Computed values

According to r²SCAN, P on Si's site with added H near the interface of nitrided SiO2 on the polar faces of 4H-SiC (nitrided SiO2/4H-SiC interface 1 (Si face, (0001)), 3.3 Å into the 4H-SiC) (remark: one site in one model; the passivant doesn't stay bonded at the defect; its depth differs with its charge; not checked against measurements) has a binding energy (positive if bound) relative to interstitial H 4.9 Å into the 4H-SiC (Fermi level at the VBM of 4H-SiC) of -0.10 eV.